Computed values

zuktamrurite (iron diphosphide), (001) in-plane biaxial strain of +4.5% / GW (G0W0@PBE) / calculated smallest direct gap: 0.837 eV